Calculated properties

1. monoclinic hafnium oxide, N at the O position (N_O), on O bonded to 3 Hf at 2.08 Å on average, magnetization 1 μB per cell at charge +2 and 0 μB per cell at charge +1, not the lowest-energy form at charge +2: HISS (remark: one charge is never the lowest (negative U); such barriers missed their lab check, and real ones can be far lower) classical barrier for electron capture at charge state +2 (configuration-coordinate diagram) 1.76 eV, electron capture barrier from Marcus theory (initial charge state +2) 1.47 eV